First-principles data

Within r2SCAN on HSE06 geometries, the indium-oxygen pair (In$_{\mathrm{Ga}}$–O$_{\mathrm{i}}$) in β-gallium oxide [C2/m, monoclinic] (charge -1, spin 1/2, on the Ga site with 6 O at a mean 2.00 Å, about C1 symmetry, nucleus: In with 7 O at 2.10 to 2.29 Å, part of the defect, 2.29 Å from the atom with the most spin) (remark: this charge is never the stable one; the isotropic part lacks core polarization) is found to have an isotropic ¹¹⁵In hyperfine coupling a of -149 MHz and an axial ¹¹⁵In hyperfine coupling b (A∥ = a + 2b) of -4.01 MHz.
monolayer AlGaSe$_2$Te in the α-In$_2$Se$_3$ structure (bottom to top: Se-Al-Te-Ga-Se) (reversed form (fourfold metal above) on the polar form's lattice, polar form being the one with its fourfold metal below) was studied in HSE06 on r2SCAN+rVV10 geometries (remark: not checked against measurements; the polar form is unstable), where its valence band maximum relative to the vacuum above (at Γ) equals -4.547 eV and its conduction band minimum relative to the vacuum above (at Γ) equals -3.826 eV.
gaseous SiF3(NiPr2) (name: (diisopropylamino)trifluorosilane) was studied in binary-encounter-Bethe (BEB) theory on G0W0 levels//ωB97X-D3(BJ) (remark: not checked against measurements), where its electron energy at the peak of the ionization cross section equals 84 eV.
gaseous GeCl2(OH2) (name: aquadichlorogermanium) was studied in G0W0@ωB97X-D3(BJ)//ωB97X-D3(BJ), where its binding energy of occupied level 7 (counted from the highest, with levels of like energy grouped) equals 14.4 eV, its binding energy of occupied level 8 (counted from the highest, with levels of like energy grouped) equals 16.2 eV and its binding energy of occupied level 9 (counted from the highest, with levels of like energy grouped) equals 17.6 eV.
Within ωB97M-V//ωB97X-D3(BJ), the gas-phase ligand exchange Ga(CH3)3 + Si(CH3)3(N(CH3)2) → Ga(N(CH3)2)(CH3)2 + Si(CH3)4 (remark: not checked against measurements) is found to have an activation enthalpy at 298 K (from separated reactants, singlet path) of 103.9 kJ/mol.
Within LC-ωPBE-D3(BJ)/SMD//B3LYP-D4, Si-N bond breaking in silicon nitride (modeled by the cluster Si(NHSiH$_3$)$_2$F-NHSiH$_3$) by an aqueous etchant of HF plus H$_3$PO$_4$ (3 additional explicit water molecules, 1 M preassociated etchant, alternative associative pathway, not the lowest path found) (remark: this method missed its lab check; ωB97M-V's Si-N barriers are far below those from measured etch rates) is found to have a Gibbs energy barrier at 25 °C (largest rise from the reactants or any minimum reached first) of 44.1 kJ/mol.
Within r2SCAN, an O atom (bonded to 4 Zn; 2.97 Å from the defect) (the higher in shift of 2 such) at an O vacancy with one H 2.3 Å away (charge -1; as H on metal; the missing O was bonded to 1 Ga and 3 Zn; the metals nearest to the vacant site are Zn at 1.3 Å, Ga at 1.5 Å, Zn at 2.0 Å, Zn at 2.4 Å and Zn at 3.5 Å) in a-Ga-Zn-O (cation ratio Ga:Zn = 1:5) (remark: not checked against measurements; a learned potential made the glass; metals trap two of the electrons, and in HSE06 such forms are almost never as stable as charge +1; without the cell's charged background, about 0.2 eV higher per unit of positive charge; with the core hole its sign may differ) is found to have an initial-state O 1s binding-energy shift (relative to its element's mean in the defect-free film) of 0.26 eV and an initial-state O 1s binding-energy shift (relative to the same atom without the defect) of -0.11 eV.
Within HSE06 on r2SCAN geometries, an O vacancy with one H 3.7 Å away (charge 0; as H on metal; the missing O was bonded to 1 In and 2 Ga; the metals nearest to the vacant site are In at 1.7 Å, Ga at 1.8 Å, In at 2.7 Å, Ga at 2.8 Å and Ga at 3.2 Å) in non-crystalline In–Ga–Zn oxide with [In]:[Ga]:[Zn] = 1:2:1 (remark: not checked against measurements; a learned potential made the glass; it may ionize in a larger cell; this form is never the stable one in HSE06) is found to have a standard deviation of the whole ESR pattern from In, Ga and H hyperfine splittings of 249.4 mT, a standard deviation of the whole ESR pattern from In, Ga and H hyperfine splittings (without the nucleus that adds most) of 42.2 mT and a participation ratio of the spin (as a share of a cell of about 170 atoms) of 0.050.
Within RPBE, W-doped Σ7 (321)[-111] symmetric tilt grain boundary in fcc Rh (solute coverage of one atom per 0.81 nm²) (remark: the same calculation in r2SCAN missed its lab check) is found to have a segregation energy from a substitutional site in bulk Rh (negative if bound) (most stable site) of -0.02 eV.
Within PBEsol ΔSCF on r2SCAN+rVV10 geometries, an I atom (bonded to Si, and to Al of the surface) of intact adsorbed SiH2I2 on amorphous Al2O3 with 7.2 F per nm² (coverage 0.90 per nm²) (remark: not checked against measurements; one small patch, and a learned potential made the glass; the surface is metastable, as it has a lower form) is found to have a core-level I 3d5/2 binding-energy shift (relative to I bonded to Si in gaseous SiH2I2) of 0.41 eV.
The recoil ejection of OH from the surface of amorphous HfO2 with 6.7 OH per nm² (kick along the outward normal to the group OH as a whole, which has 2 O-Hf bonds to the surface and whose O lies 1.41 Å below the highest atom, 1.19 nm² cell at 0 K, one trajectory after a recoil of 8.147 eV) was studied in r2SCAN molecular dynamics (remark: a learned potential made the glass), where its gain in potential energy (at 5.73 fs) equals 1.15 eV, its gain in potential energy (at 12.15 fs) equals 2.92 eV, its gain in potential energy (at 18.32 fs) equals 3.93 eV, its gain in potential energy (at 26.68 fs) equals 4.72 eV, its gain in potential energy (at 37.16 fs) equals 5.42 eV and its gain in potential energy (at 47.66 fs) equals 5.89 eV.
Hf$_{0.5}$Zr$_{0.5}$O$_2$ (polar orthorhombic Pca2₁) doped with Y on 12.5% of the cation sublattice and charge-balanced by vacancies on 3.12% of O sites ((001) film, 0% biaxial strain, Hf$_{14}$Zr$_{14}$Y$_4$O$_{62}$ SQS cell, homogeneous polarization switching via Pbcm with O crossing the cation planes) was studied in r2SCAN+rVV10, where its volume per cation site (at the transition state) equals 33.79 Å³ and its calculated band gap (at the transition state) equals 3.67 eV.
Within r2SCAN+rVV10, the band of the C-H stretch of CH bonded to two C and Ru (5 modes per cell) at the reacting site after the step RuCp2 → Ru(C5H5)* + C5H5* on bare Ta(110) (1.2 nm² cell) (remark: such values missed their lab check in r2SCAN+rVV10; the product may have lower forms) is found to have a harmonic wavenumber (intensity-weighted mean) of 3230 cm-1, an anharmonic wavenumber (Morse estimate) of 3105 cm-1 and a harmonic wavenumber with D in place of H of 2402 cm-1.
A bismuth substitutional on yttrium (Bi$_{\mathrm{Y}}$) in bixbyite yttrium oxide (charge -1, spin 1/2, on the Y site with 6 O at a mean 2.28 Å, about C3 symmetry, nucleus: Bi with 6 O at 2.37 to 2.61 Å, part of the defect and with the most spin) was studied in PBEsol on HSE06 geometries (remark: this charge is never the stable one; the isotropic part lacks core polarization), where its isotropic ²⁰⁹Bi hyperfine coupling a equals -919 MHz and its axial ²⁰⁹Bi hyperfine coupling b (A∥ = a + 2b) equals 536 MHz.
the fourth intermediate in the aqueous cleavage of the Hf-O bond of Hf(OH)3-OHf(OH)3 (a cluster model of HfO2) by H3PO4 (no further explicit waters, etchant at 1 mol/L, a path on which the metal first binds the new group; at this point: with the bond whole and a new group other than water on the metal) was studied in ωB97M-V/SMD//B3LYP-D4, where its Hf-O Wiberg bond order (bond to the leaving group) equals 0.54, its intrinsic atomic orbital charge on the central Hf equals 1.83 e and its intrinsic atomic orbital charge on the leaving O equals -0.79 e.
Within HSE06, Li on Al's site in zinc-blende AlAs [F-43m] (with the pure elements as reservoirs) (remark: not checked against measurements) is found to have a formation energy with Fermi level at valence band top (charge 0) of 2.58 eV.